## trigonal SrMgRh2Ga2 (space group P-3m1)
DFT (r2SCAN) results
shear modulus G: 40.3 GPa
Young's modulus: 103 GPa
Poisson coefficient: 0.28
ρ: 6.43 g/cm^3
bulk modulus (K): 75.0 GPa
elastic anisotropy (universal index): 0.82

## C8H8Cl2O6 (space group P21/c)
r2SCAN+rVV10 results
shear modulus G: 10.7 GPa
Young's modulus: 26.8 GPa
Poisson coefficient: 0.26
ρ: 1.83 g/cm^3
bulk modulus (K): 15.6 GPa
elastic anisotropy (universal index): 3.4

## hexagonal LuAuIn (space group P-62m)
DFT (r2SCAN) results
shear modulus G: 45.6 GPa
Young's modulus: 119 GPa
Poisson coefficient: 0.30
ρ: 12.4 g/cm^3
bulk modulus (K): 97.2 GPa
elastic anisotropy (universal index): 1.7

## MgFeTiO4 (space group P4122)
r2SCAN+U results
shear modulus G: 65.5 GPa
Young's modulus: 173 GPa
Poisson coefficient: 0.32
ρ: 4.17 g/cm^3
bulk modulus (K): 163 GPa
elastic anisotropy (universal index): 0.92

## hexagonal BaAg4In6 (space group P-6m2)
DFT (r2SCAN) results
shear modulus G: 19.8 GPa
Young's modulus: 53.2 GPa
Poisson coefficient: 0.34
ρ: 7.93 g/cm^3
bulk modulus (K): 57.0 GPa
elastic anisotropy (universal index): 0.13

## monoclinic Eu5SiO4Cl6 (space group C2/c)
DFT (r2SCAN) results
shear modulus G: 21.2 GPa
Young's modulus: 54.7 GPa
Poisson coefficient: 0.29
ρ: 5.27 g/cm^3
bulk modulus (K): 42.4 GPa
elastic anisotropy (universal index): 0.50

## tetragonal Sc2Cr2Ge2C (space group I4/mmm)
DFT (r2SCAN) results
shear modulus G: 72.6 GPa
Young's modulus: 176 GPa
Poisson coefficient: 0.21
ρ: 5.32 g/cm^3
bulk modulus (K): 101 GPa
elastic anisotropy (universal index): 0.31

## tetragonal Y2Ni3PdGe4 (space group P-4m2)
DFT (r2SCAN) results
shear modulus G: 53.6 GPa
Young's modulus: 142 GPa
Poisson coefficient: 0.32
ρ: 7.65 g/cm^3
bulk modulus (K): 132 GPa
elastic anisotropy (universal index): 0.44

## tetragonal CsBrF (space group I4/mmm)
r2SCAN+rVV10 results
shear modulus G: 8.7 GPa
Young's modulus: 23.2 GPa
Poisson coefficient: 0.33
ρ: 4.31 g/cm^3
bulk modulus (K): 22.5 GPa
elastic anisotropy (universal index): 2.2

## tetragonal Y2Ti2GeSi (space group P4mm)
DFT (r2SCAN) results
shear modulus G: 62.0 GPa
Young's modulus: 152 GPa
Poisson coefficient: 0.23
ρ: 4.96 g/cm^3
bulk modulus (K): 92.4 GPa
elastic anisotropy (universal index): 0.55

## Mn6FeZnN2 (space group P4/mmm)
DFT (r2SCAN) results
shear modulus G: 84.9 GPa
Young's modulus: 207 GPa
Poisson coefficient: 0.22
ρ: 6.55 g/cm^3
bulk modulus (K): 124 GPa
elastic anisotropy (universal index): 0.06

## C26H22Cu3N8O10 (space group P-1)
r2SCAN+rVV10 results
shear modulus G: 6.9 GPa
Young's modulus: 19.2 GPa
Poisson coefficient: 0.39
ρ: 2.00 g/cm^3
bulk modulus (K): 21.6 GPa
elastic anisotropy (universal index): 5.5